When Cd$_5$MgS$_4$Se$_2$ (space group Pmm2, #25) is calculated with HSE, the calculated smallest direct gap is 2.144 eV.
When HfS (space group I4$_1$md, #109) is calculated with HSE, the calculated smallest direct gap is 0.431 eV.
When InAl$_2$BN$_4$ (space group P$\bar{4}$2m, #111) (biaxially strained by +3% in the (001) plane) is calculated with HSE, the calculated smallest direct gap is 2.966 eV.
When GaAl$_2$As$_3$ (space group P31m, #157) is calculated with HSE, the calculated smallest direct gap is 1.929 eV.
We ran HSEsol on BeLi$_2$Br$_4$ (space group I$\bar{4}$2m, #121) and found that its calculated smallest direct gap is 6.287 eV.
When LiAgIn2Te4 (space group I-4) is calculated with WC, the calculated smallest direct gap is 0.754 eV.
We ran DD-RSH-CAM on Pb$_6$S$_3$SeTe$_2$ (space group C2/m, #12) ([010], [100] shear strain component = +5.4%) and found that its calculated smallest direct gap is 0.609 eV.
When Sr$_2$CdBr$_6$ (space group P$\bar{3}$1m, #162) (P = 1.5 GPa) is calculated with r²SCAN, the calculated smallest direct gap is 3.641 eV.